Simulation summary

## SnPbSi3CGe4 in Cm
RPBE results
remark: doubtful: it includes the strain energy of another functional's geometry
mixing energy relative to Sn2Si3CGe4 and Pb2Si3CGe4 in the Cm structure: 26.89 meV atom⁻¹